r2SCAN+SOC predicts that AlIn₂MgSr (space group I-4m2) has a formation energy per atom of -0.38 eV per atom.